## Ga2CuAgTe3S (#8), under biaxial strain of +1.5% in the (001) plane
HISS results
calculated minimum direct energy gap: 0.894 eV
E_strain: 2.707 meV per atom
mean in-plane normal stress in the tension-positive convention: 1.091 GPa

## CaTlSeCl (R3m)
GLLB-SC results
calculated band gap: 4.2 eV

## Ge3C (#164)
LDA results
bulk modulus K: 103 GPa

## ordered MoSn1.5Ge0.5 (#42), lattice fixed to that of Mo2Sn3Pb
HSE results
calculated band gap: 0.0 eV

## TlAsTe2 (#160)
HSE results
formation energy per atom: -0.1 eV atom⁻¹

## Cs2K2OBr2 (I4/mmm)
GGA-PBEsol results
bulk modulus K: 15 GPa

## Ca3NF3 (#221)
TASK results
conduction-band effective mass: 0.71 m0

## Mg2CdZnTe4 (Cm), -1.5% uniaxial strain along [010]
HSE results
calculated minimum direct energy gap: 2.277 eV

## AuAg2LiNa2C6 (#5)
HSE results
longitudinal wave velocity of the polycrystalline aggregate: 3.881 km/s
transverse acoustic velocity vT in polycrystalline form: 2.067 km/s
Debye temperature from elastic constants: 251.8 K

## SnIrCa (#129)
rev-vdW-DF2 results
electronic density of states near the Fermi level (within about 0.2 eV): 0.500 states/eV per atom

## AlLiCs2Cl6 (#225)
vdW-DF-cx results
formation energy per atom: -2.3 eV atom⁻¹

## TaWS4 (P-6m2)
rVV10 results
bulk modulus K: 59 GPa

## Ga2AlSb3 (P3m1)
r²SCAN results
lowest ω_opt(Γ) (< 0 if imaginary): 30.47 cm-1

## NaBiSTe (R3m)
r²SCAN results
ε(0): 48

## HgHfO3 (R-3c)
vdW-DF2 results
transverse acoustic velocity vT in polycrystalline form: 2.675 km/s
Debye temperature from elastic constants: 368.4 K

## Ga2PtRhTi2 (#187)
GGA-PBEsol results
lattice parameter a: 4.374 angstrom
c: 5.269 angstrom
D_calc: 10.14 g/cm3
avg. NN distance rNN: 2.538 angstrom

## InHfTaC (#164)
MACE-MPA-0 (machine-learned potential) results
remark: without LO-TO splitting
maximum zone-center phonon frequency (no LO-TO splitting): 540 cm-1

## monoclinic Cu2SiS3 (Cc), +1.5% biaxial strain in the (001) plane
CHGNet 0.3.0 (machine-learned potential) results
E_strain: 1.665 meV per atom
mean in-plane normal stress in the tension-positive convention: 1.086 GPa

## ZnAg2Se4 (#88)
r²SCAN+SOC results
formation energy per atom: -0.1 eV atom⁻¹

## Al3GaIn2Sb6 (#115)
r²SCAN results
hole effective mass (harmonic mean over directions): 0.129 m0

## InSe (#2)
r²SCAN+D3(BJ) results
volume per atom: 27 Å3/atom

## Ga2B2As2PSb (#3)
TPSSh results
calculated minimum direct energy gap: 0.448 eV

## Fe2TaZr (#123), lattice fixed to that of ZrTaRu2
HSE results
remark: doubtful
lowest ω_opt(Γ) (< 0 if imaginary): -130.2 cm-1

## TiSiC2 (R3m), at 4.5 GPa
PBEsol on HSE06 bands+SOC results
remark: doubtful
mean mobility of electrons over crystal directions at room temperature: 75.04 cm² V⁻¹ s⁻¹
basal-plane electron mobility at room temperature: 78.16 cm² V⁻¹ s⁻¹
c-axis electron mobility at room temperature: 68.79 cm² V⁻¹ s⁻¹